HSE06 hybrid DFT predicts that a (100) slab of PbSnS2 [No. 59] (film 8.2 angstroms in thickness) has a VBM depth below vacuum of 4.77 eV.
rVV10 predicts that a two-dimensional structure of Zr2TiSe6 [No. 162] (1 layer thick) has a VBM depth below vacuum of 5.55 eV.
r2SCAN+rVV10 predicts that a (010) slab of GaAlBAs3 [No. 8] (film 3.8 angstroms in thickness) has a VBM depth below vacuum of 5.57 eV.
DFT (PBEsol) predicts that a sheet of HfSeH2 [R-3m] (1 layer) has a VBM depth below vacuum of 5.41 eV.
r2SCAN meta-GGA gives a neutral Se vacancy (VSe) (3-fold site) in a sheet of Bi2SSe2 (supercell size: 35 atoms) (remark: doubtful) a VBM depth below vacuum of 5.89 eV.
HSE06 hybrid DFT gives the (100) surface of MgHgSe2 [Pna21] (14.8 Å film) a VBM depth below vacuum of 6.32 eV.
HSE06 hybrid DFT gives a (11-20) slab of Cd2Hg2STe3 [No. 160] (film 6.7 angstroms in thickness) a VBM depth below vacuum of 5.69 eV.
DFT (PBEsol) gives a (010) slab of Sc2In2GaN5 [No. 71] (film 6.8 angstroms in thickness) a VBM depth below vacuum of 4.23 eV.
HSE06 hybrid DFT gives a (110) thin film of InP (approximately 10 Å thick) a VBM depth below vacuum of 5.61 eV.
r2SCAN meta-GGA predicts that a (001) slab of Al2MoO6 [No. 136] (film 4.3 angstroms in thickness) has a VBM depth below vacuum of 6.09 eV.
HISS gives a (001) slab of LaAl3O6 [No. 15] (film 5.4 angstroms in thickness) a VBM depth below vacuum of 6.90 eV.
DFT (PBEsol) predicts that a (100) slab of K2CdSbH [No. 11] (film 21.2 angstroms in thickness) has a VBM depth below vacuum of 2.05 eV.
HISS predicts that the (001) surface of AmI2 [P21/c] (7.6 Å film) has a VBM depth below vacuum of 5.90 eV.
DFT (PBEsol) gives the (110) surface of RbHgF2Br [P21/m] (15.6 Å film) a VBM depth below vacuum of 6.82 eV.
MS0 predicts that the (11-20) surface of Pb2STe [R3m] (6.4 Å film) has a VBM depth below vacuum of 4.79 eV.
DFT (PBEsol) predicts that a two-dimensional structure of Ga2TeS has a VBM depth below vacuum of 5.50 eV.
HSE12 gives a two-dimensional structure of Sn3S4Se2 (remark: doubtful) a VBM depth below vacuum of 7.09 eV.
PBEsol+D3 predicts that a (11-20) slab of HgSbP [No. 156] (film 3.8 angstroms in thickness) has a VBM depth below vacuum of 4.65 eV.
HISS predicts that a (010) slab of Na2AuCoO4 [No. 38] (film 3.6 angstroms in thickness) (remark: not the ground state) has a VBM depth below vacuum of 6.45 eV.
optB86b-vdW+U gives a (100) slab of TiSiO4 [No. 113] (film 10.9 angstroms in thickness) a VBM depth below vacuum of 7.80 eV.
DFT (PBEsol) gives a (010) slab of LaCoN3 [No. 12] (film 4.0 angstroms in thickness) a VBM depth below vacuum of 3.10 eV.
HSEsol predicts that the (100) surface of CaTiF6 [C2/m] (8.2 Å film) has a VBM depth below vacuum of 11.19 eV.
rVV10 gives a two-dimensional structure of CaSn2S5 [No. 59] (N = 2 layers) a VBM depth below vacuum of 6.40 eV.
HSE06 hybrid DFT gives a (10-10) slab of ZnBi2O6 [No. 162] (film 9.5 angstroms in thickness) a VBM depth below vacuum of 8.00 eV.
HLE17 gives the (100) surface of Cs4Cl3Br [I4/mmm] (3.5 Å film) a VBM depth below vacuum of 6.65 eV.
DFT (PBEsol) predicts that the (001) surface of PbF3 [Fm-3m] (13.5 Å film) has a VBM depth below vacuum of 8.29 eV.
r2SCAN meta-GGA predicts that a (100) slab of Sr2TiPtO6 [No. 87] (film 8.2 angstroms in thickness) has a VBM depth below vacuum of 5.59 eV.
r2SCAN+D3(BJ) predicts that a two-dimensional structure of Nb2Sn3S6Se4 [No. 8] (1 layer thick) has a VBM depth below vacuum of 5.68 eV.
LAK gives the (100) surface of K2HOBr [P21/m] (19.0 Å film) a VBM depth below vacuum of 4.77 eV.
r2SCAN+rVV10 gives a two-dimensional structure of Hf2VSnSe8 [No. 10] (N = 2 layers) (remark: not the ground state) a VBM depth below vacuum of 5.95 eV.
HSE06 hybrid DFT predicts that a (11-20) slab of KCdBiCl6 [No. 149] (film 3.5 angstroms in thickness) has a VBM depth below vacuum of 7.77 eV.
r2SCAN+rVV10 predicts that a two-dimensional structure of NbSe2IBr [No. 2] (N = 4 layers) has a VBM depth below vacuum of 5.35 eV.